Simulation summary

| Compound | Symmetry | Method | Bulk modulus [GPa] |
|---|---|---|---|
| Ba₂Mg₄Sn₃Bi | P4̄m2 | DFT (r2SCAN) | 40 |